Q: What does r²SCAN give for the neutral nitrogen vacancy in AlSiCN in P3m1 (nitrogen chemical potential at its upper limit)?
A: The ΔE$_{f}$ without atomic relaxation is 6.30 eV and the variation of the total magnetic moment is 1 Bohr magnetons.

Q: What does r²SCAN give for the neutral calcium vacancy in Ca$_{6}$AgAu$_{2}$ in Immm (8l site at (0, 0.19, 0.25), under Ca-rich conditions)?
A: The ΔE$_{f}$ without atomic relaxation is 1.44 eV and the variation of the total magnetic moment is 0.0 Bohr magnetons.

Task: estimate the r²SCAN result for the neutral manganese vacancy in ZrMnSi$_{2}$ in Pbam (Wyckoff 8i, x = 0.09, y = 0.75, z = 0.25, manganese-rich growth).
Answer: ΔE$_{f}$ without atomic relaxation 2.26 eV and variation of the total magnetic moment 2.1 Bohr magnetons

Q: What does r²SCAN give for the neutral ruthenium vacancy in Mn$_{2}$RuSi in F-43m (ruthenium chemical potential at its upper limit)?
A: The ΔE$_{f}$ without atomic relaxation is 1.98 eV and the variation of the total magnetic moment is 4.4 Bohr magnetons.

Q: What does r²SCAN give for the neutral sulfur vacancy in ZrS in P4/nmm (sulfur chemical potential at its upper limit)?
A: The ΔE$_{f}$ without atomic relaxation is 3.78 eV and the variation of the total magnetic moment is 0.0 Bohr magnetons.

Q: What does r²SCAN give for a neutral O vacancy in SrNb4O6 in P4/mmm (site 2h at 0.5 0.5 0.12, O-rich)?
A: The ΔE$_{f}$ without atomic relaxation is 6.36 eV and the variation of the total magnetic moment is 0.0 Bohr magnetons.

Q: What does r²SCAN give for the neutral strontium vacancy in Sr$_{8}$Al$_{7}$ in P2$_{1}$3 (Wyck. 12b, frac. coords. 0.05 0.76 0.19, Sr-rich environment)?
A: The ΔE$_{f}$ without atomic relaxation is 2.08 eV and the variation of the total magnetic moment is -1.2 Bohr magnetons.

Task: estimate the r²SCAN result for the neutral niobium vacancy in TaNb$_{15}$ in Cmmm (2c position, (x, y, z) = (0.5, 0, 0.5), niobium-rich environment).
Answer: ΔE$_{f}$ without atomic relaxation 3.07 eV and variation of the total magnetic moment 0.0 Bohr magnetons